DFT results

With MACE-MPA-0+D3(BJ) (machine-learned potential), we obtain for a neutral Ti vacancy in BaTi2Nb2O6 (space group P4/mmm) (33-atom cell, from the pure elements) an E_form of 3.19 eV. Calculations on Ta substituting for La (site 1 of 2) in cubic La2O3 (space group Ia-3) (1 in 16) with DFT-r2SCAN yield a unit cell dimension a of 11.27 Å, a ⟨dNN⟩ (dopant site, 6-fold coordination) of 2.027 Å and a relative variation of the volume per atom of -2.768 %. With DFT-PBEsol, we obtain for a Na atom occupying a Ge lattice site (NaGe) (site 1 of 3) in CaGe2O5 (space group P-1) (1 in 8) a substitution energy E_sub of 6.91 eV. Calculations on Sc2In3 (100) (space group P4/m) (17.7 Å film) with DFT-HSE06 yield a calculated bandgap energy of 0.00 eV. With BEEF-vdW, we obtain for a Cd atom occupying a vanadium lattice site (Cd_V) in ordered VCl1.5Br1.5 (space group P-62m) (1 in 6) a mean density of states in a window of roughly ±0.4 eV centred on EF of 0.568 states/eV per atom, a spin polarisation of the electronic states near the Fermi level of 98.79 %, a total magnetic moment per cell of 9 μB and a maximum site-projected spin moment of 1.882 μB. Calculations on NiAs-type nickel polonide (10-10) (3.6 Å film) with DFT-HSE06 (remark: doubtful: it includes the strain energy of another functional's geometry) yield a surface energy of 0.39 J/m². Calculations on ScNi2Al3 (space group P63/mmc) with r2SCAN-L yield a mean density of states in a window of roughly ±0.4 eV centred on EF of 0.416 states/eV per atom. With DFT-r2SCAN, we obtain for ScSbS (space group P4/nmm) a volume per atom of 21.8 Å³ per atom. Calculations on a Cd atom occupying a Bi lattice site (CdBi) in Sc4GeCBi (space group P21/m) (1 in 4) with DFT-r2SCAN yield a mean density of states in a window of roughly ±0.4 eV centred on EF of 0.463 states/eV per atom. With DFT-HSE06, we obtain for a slab model of the (010) surface of Nb3WMo2 (about 8 Å thick ({100} on the underlying tetragonal axes), with Re for the outermost Mo) a work function of 3.79 eV. With DFT (LDA), we obtain for an I atom occupying a Se lattice site (ISe) in NaYSSe (space group R3m) (1 in 7) (remark: doubtful: it includes the strain energy of another functional's geometry) a substitution energy E_sub of 0.89 eV. With MACE-MPA-0 (machine-learned potential), we obtain for CuNi5Sb2 (space group I4/mmm) a polycrystalline transverse sound velocity of 2.474 km s⁻¹ and a ΘD (elastic) of 349.7 K. With DFT-PBEsol, we obtain for an O atom occupying a N lattice site (ON) (site 1 of 3) in SrMg2CrN4 (space group Pmn21) (1 in 16) a substitution energy E_sub of -2.54 eV. Calculations on NbVN2 (100) (space group Imm2) (5.7 Å film) with DFT-r2SCAN (remark: doubtful) yield a maximum site-projected spin moment of 1.553 μB. Calculations on the (100) surface of HfNiSi3 (space group Cmmm) (3.9 Å film) with vdW-DF2 (remark: doubtful: it includes the strain energy of another functional's geometry) yield a surface energy of 0.90 J/m². With DFT (LDA), we obtain for a neutral V-on-Hf antisite in HfVS4 (space group P-3m1) (36-atom cell) a mean density of states in a window of roughly ±0.4 eV centred on EF of 0.549 states/eV per atom, a spin polarisation of the electronic states near the Fermi level of 74.85 %, a total magnetic moment per cell of 7.233 μB and a maximum site-projected spin moment of 1.128 μB.